According to r2SCAN meta-GGA, interstitial Na in alpha-quartz SiO2 (space group P3221) (net spin 0 μB at charge +1 and 1 μB at charge 0) (remark: one charge is never the lowest (negative U); this method missed its lab check) has a charge-state transition level (+1/0) referenced to the VBM of 6.41 eV and a charge-state transition level (+1/0) under the CBM of 0.19 eV.
At the PBEsol ΔSCF on r2SCAN+rVV10 geometries level, an N atom (bonded to 2 H and N, and to Hf of the surface; donating an H bond to O) of intact adsorbed N2H4 on hydroxylated monoclinic HfO2(-111), with 2.3 terminal OH and 2.3 bridging OH per nm² (coverage 0.76 per nm²) (remark: its lab check passed, but had no case like this) shows a N 1s core ionization energy (relative to the vacuum level of the surface with no adsorbate, calibrated using one experimental peak) of 405.60 eV.
At the ωB97M-V/SMD//B3LYP-D4 level, the first intermediate in the aqueous cleavage of the B-O bond of B(OH)2-OPO(OH)2 (a cluster model of borophosphosilicate glass) by OH⁻ (3 further explicit waters, etchant at 1 mol/L, associative path; at this point: adduct) shows a Wiberg bond index of the B–O bond to the leaving group of 0.76, an intrinsic atomic orbital partial charge on the central boron atom of 0.91 e and an intrinsic atomic orbital (IAO) charge of the departing oxygen of -0.89 e.
At the ωB97M-V//ωB97X-D3(BJ) level, cleavage of the SnI₃–Br bond in gas-phase SnBrI₃ (remark: not checked against measurements) shows a bond dissociation energy at 0 K of 2.81 eV.